VASP (HSE06 on PBE+U geometries) predicts that C-doped Al$_{8}$Ga$_{28}$N$_{36}$ has a level above the valence edge of 1.115 eV, a barrier to hole capture of 0.248 eV, a log10 of the hole capture coefficient of -7.32 cm³/s and a DLTS peak temperature of 511 K.